DFT results

With r²SCAN+rVV10, we obtain for FrNa2PS4 (space group I-42m, no. 121) a mean Bader basin volume (Fr) of 40.4 Å³, a mean Bader basin volume (Na) of 11.1 Å³, a mean Bader basin volume (P) of 10.4 Å³ and a mean Bader basin volume (S) of 36.5 Å³.

With r2SCAN meta-GGA, we obtain for La2Pd4GaGe3 (space group P-4m2) a mean Bader basin volume (La) of 21.7 Å³, a mean Bader basin volume (Pd) of 20.4 Å³, a mean Bader basin volume (Ga) of 15.7 Å³ and a mean Bader basin volume (Ge) of 17.9 Å³.

With r²SCAN+rVV10, we obtain for BaCu2GeSe4 (space group P3_121, no. 152) a mean Bader basin volume (Ba) of 26.6 Å³, a mean Bader basin volume (Cu) of 16.0 Å³, a mean Bader basin volume (Ge) of 16.1 Å³ and a mean Bader basin volume (Se) of 30.3 Å³.

Calculations on Bi3CuS5 (space group C2/m, no. 12) with r2SCAN meta-GGA yield a mean Bader basin volume (Bi) of 23.2 Å³, a mean Bader basin volume (Cu) of 14.5 Å³ and a mean Bader basin volume (S) of 26.8 Å³.

With r2SCAN meta-GGA, we obtain for Nb3CoC (space group Cmcm, no. 63) a mean Bader basin volume (Nb) of 14.4 Å³, a mean Bader basin volume (Co) of 16.7 Å³ and a mean Bader basin volume (C) of 11.3 Å³.

With r²SCAN+U+rVV10, we obtain for NiSnF4 (space group C2) a mean Bader basin volume (Ni) of 8.8 Å³, a mean Bader basin volume (Sn) of 21.0 Å³ and a mean Bader basin volume (F) of 13.2 Å³.

Calculations on SrSn3S4 (space group Pm, no. 6) with r²SCAN+rVV10 yield a mean Bader basin volume (Sr) of 18.7 Å³, a mean Bader basin volume (Sn) of 22.9 Å³ and a mean Bader basin volume (S) of 28.0 Å³.

Calculations on K2HgPt(CN)6·2H2O (space group P2_1/c, no. 14) with r²SCAN+rVV10 yield a mean Bader basin volume (K) of 20.4 Å³, a mean Bader basin volume (Hg) of 23.2 Å³, a mean Bader basin volume (Pt) of 20.4 Å³, a mean Bader basin volume (C) of 11.7 Å³, a mean Bader basin volume (O) of 19.9 Å³ and a mean Bader basin volume (N) of 22.2 Å³.